Calculated properties

Ti2TaPd8 [C2/m] / r2SCAN / perceptual lightness L* 79 / a* 0.00 / CIELAB b* (+ yellow, − blue) 1 / C* (CIELAB color) 1
Cu2PdTe6 [P-31m] / r2SCAN+rVV10 / perceptual lightness L* 93 / a* 0.00 / CIELAB b* (+ yellow, − blue) 2 / C* (CIELAB color) 2
La2YSn [P4/mmm] / r2SCAN / perceptual lightness L* 81 / a* -3 / CIELAB b* (+ yellow, − blue) 12 / C* (CIELAB color) 12
NaIrAs [P4/nmm] / r2SCAN / perceptual lightness L* 66 / a* -3 / CIELAB b* (+ yellow, − blue) -4 / C* (CIELAB color) 5